Simulation summary

formula  symmetry  system  method  remark  result
single Sb atom adsorbed on the bare (001) surface of W$_{2}$N in the tetragonal β-Mo$_{2}$N structure  -  -  r²SCAN+rVV10  not checked against measurements; the slab's magnetism may be an artefact; the surface is metastable, as it has a lower form  energy change on adsorbing an isolated atom on the surface (negative if bound) -5.112 eV
the reaction Ru(CH2CHCHCH2)(PhEt)* → Ru(cyclo[C(CHCH3)CHCHCHCHCH])(CH2CHCHCH2)* + H* on Ru(0001)  -  PhEt: ethylbenzene  harmonic transition-state theory on RPBE//rev-vdW-DF2  the barrier may be far too high, as the path may not begin at the reactant's lowest pose  log₁₀ of the surface reaction probability per collision from the gas phase at 300 °C -5.5
amorphous GaZnO_x (Ga/Zn = 1/1)  -  Ga atom (with a share of the trapped electrons; neighbours O at 1.89, 1.90 and 1.97 Å; nearest metal Zn at 2.56 Å; 1.52 Å from the defect) at an O vacancy (charge 0; the missing O was bonded to 1 Ga and 2 Zn; nearest metals Ga at 1.5 Å, Zn at 1.8 Å, Zn at 2.1 Å, Ga at 2.8 Å and Ga at 3.3 Å)  LAK on r²SCAN geometries  such values missed their lab check; a learned potential made the glass  ⁷¹Ga C_Q 38.2 MHz; asymmetry parameter of the nuclear quadrupole interaction 0.42
monoclinic HfO2(010) between Mo(110) electrodes with 5.6 more O per nm²  -  O atom (bonded to 3 Hf at 2.04 to 2.13 Å; 2.6 Å from the defect's centre; 3.8 Å into the monoclinic HfO2(010) from the electrode's outer plane) at interstitial H (1.6 Å into the monoclinic HfO2(010) from the electrode's outer plane) in a stack  LAK ΔSCF on r²SCAN geometries  atoms' shifts narrowly missed their lab check; one small model of the interface; the oxide's binding energies are probably too high  Fermi-level-referenced O 1s binding energy (calibrated with one measured line) 530.59 eV
cubic Sc2O3  Ia-3  Al on Sc's site next to Al on Sc's site, charge +1, C1 symmetry, atom: the defect's Al with the longer distance to its nearest O, with 6 O as neighbours  r2SCAN  -  Einstein wavenumber ν̃_E in the stiffest direction with the remaining atoms held fixed 421 1/cm; Einstein wavenumber along the intermediate principal axis (all other atoms fixed) 361 1/cm; Einstein-oscillator wavenumber ν̃_E for one atom vibrating along its axis of smallest force constant in an otherwise rigid lattice 316 1/cm
cassiterite (SnO$_{2}$)  -  vanadium replacing tin, net spin 1 μB at charge 0 and 2 μB at charge -1  r2SCAN  one charge would lose its carrier to a band; from an extrapolated curve; such values missed their lab check  reorganization energy in charge state -1, from the optimized geometry of charge state 0 0.60 eV; Huang-Rhys parameter for charge state -1, from the relaxed geometry of charge state 0 8.5
(110)-oriented Si slab with one Si-H bond per top atom, to which 2.4 HCl per nm² is then added  -  recoil ejection of H from the surface, kick along the outward normal to the H atom, which has 1 H-Si bond to the surface and is outermost, 1.25 nm² cell at 0 K, one trajectory after a recoil of 4.033 eV  r²SCAN molecular dynamics  -  backward pull on the H atom 2.03 fs into the trajectory 2.93 eV/Å; backward pull on the H atom 4.58 fs into the trajectory 2.65 eV/Å; backward pull on the H atom 8.29 fs into the trajectory 0.99 eV/Å; backward pull on the H atom 13.4 fs into the trajectory 0.44 eV/Å
Se vacancy near the amorphous Al$_{2}$O$_{3}$/monolayer WSe$_{2}$ interface  -  1.6 Å into the monolayer WSe2 from interface 1, at a site bonded to 3 W, Fermi level at the VBM of monolayer WSe2, against trigonal Se  HISS  one site in one model; includes a wider rearrangement of the stack; not checked against measurements  E^f (q = 0) 3.26 eV; E^f (q = -2) 6.36 eV
diffusion of the W vacancy along the (112)[1-10] symmetric tilt grain boundary in C11b WSi2  -  -  r2SCAN  not checked against measurements  point-defect segregation energy from bulk WSi$_{2}$ (negative if exothermic) -0.79 eV
Ge-I  -  substitutional iodine atom, charge +1, no free-carrier scattering, 1e20 defects/cm³  HSE06 (partly with r²SCAN force constants) + T-matrix and Boltzmann transport  the same calculation in r2SCAN missed its lab check on dopants that give free carriers; rough, as its electronic state depends on the k-points; the force constants are rough  mean inverse phonon lifetime at 0.5 THz from defect-induced force-constant changes alone 0.20 ns⁻¹; mean inverse phonon lifetime at 1 THz from defect-induced force-constant changes alone 3.8 ns⁻¹; mean inverse phonon lifetime at 1.5 THz from defect-induced force-constant changes alone 63 ns⁻¹; mean inverse phonon lifetime at 2 THz from defect-induced force-constant changes alone 150 ns⁻¹; mean inverse phonon lifetime at 3 THz from defect-induced force-constant changes alone 80 ns⁻¹; mean inverse phonon lifetime at 4 THz from defect-induced force-constant changes alone 96 ns⁻¹
zinc-blende BP  F-43m  interstitial Al, charge +2, 1 unpaired electron  PBEsol  from a small supercell, whose images affect the defect strongly; sensitive to a small gap between the defect's levels  Al self-force constant (same in all directions) 19.3 eV/Å²
Cl-terminated Si$_{0.5}$Ge$_{0.5}$(100)-(2×1) surface with one Cl per dimer atom  -  etch step (*Ge)2SiCl2 + Cl(g) → (*Ge)SiCl3 + *Ge• (Cl• breaking the Si-Ge back bond, from the Si side; once the site has reacted with 1 Cl2), at a site where one Si atom starts bonded to Cl at 2.03, Cl at 2.09, Ge at 2.37, Ge at 2.43 Å, 1.22 nm² cell  HSE06-D3(BJ)//r²SCAN+rVV10 with a ωB97M-V cluster correction  r2SCAN+rVV10 missed its lab check on barriers; a higher saddle may lie on the way; includes the strain of a crowded layer; one random arrangement of the alloy; semilocal DFT tends to lower or remove radicals' barriers; the path was followed in a higher electronic state; the saddle covers only a later part of the step; the saddle covers only part of the step; the saddle may be that of another motion  transition-state energy relative to the final state, E$_{TS}$ − E$_{FS}$ 2.63 eV
Ru substituting for Al at the coincidence interface of Al3Sc(111) with Ti(0001)  -  one solute atom per 0.87 nm², matched at 1:4 surface cells, rotated by 0°, Ti strained by -1.6% and -1.6%  RPBE  not checked against measurements; an idealized interface, with no sites tried inside the Ti  ΔE$_{seg}$ for the lowest-energy segregation site, bulk Al$_{3}$Sc substitutional reference (negative = attractive) 0.24 eV
Ba-substituted polar orthorhombic Hf$_{0.5}$Zr$_{0.5}$O$_{2}$ with Ba on 3.12% of cation sites and 1.56% of the O sites vacant to compensate it  -  (001) film at 0% biaxial strain, one quasi-random Zr16Hf15BaO63 cell, uniform polarization reversal with the polar and spacer layers swapping roles  LDA  not checked against measurements  energy barrier to polarisation reversal, ΔE$_{b}$ 64.8 meV per formula unit; reaction energy of polarization switching, E$_{final}$ − E$_{initial}$, without dopant rearrangement 29.6 meV per formula unit; half the switched polarization along c 51.8 μC/cm²
hydroxylated α-Al$_{2}$O$_{3}$(0001) surface with 15.3 nm⁻² of bridging OH  -  reaction O-H* + O-Al(OH)2* → (O)2Al(OH)* + H2O (condensation; following O-H* + AlMe3 → O-AlMe2* + CH4 and then O-AlMe2* + H2O → O-AlMe(OH)* + CH4 and then O-AlMe(OH)* + H2O → O-Al(OH)2* + CH4; the grafted Al is bonded to one O and one OH of the surface), 1.37 nm² cell  r²SCAN+rVV10  charges from the smooth valence density  Bader charge on the reacting Al atom in the transition state 2.49 e; Bader charge on the reacting H atom in the transition state 0.64 e
reaction Ir(C2H4)2(Cp)* → Ir(cyclo[CCHCHCHCH])(C2H4)2* + H* on Ir(111) precovered with 5.6 NH per nm²  -  1.61 nm² cell  RPBE//rev-vdW-DF2  the layer rearranges into a lower form than its reference; counts from the reactant's rearranged layer; the search may have missed a lower arrangement of the layer; the reactant is unbound in this method, so this means little  activation barrier relative to the adsorbed reactant 1.30 eV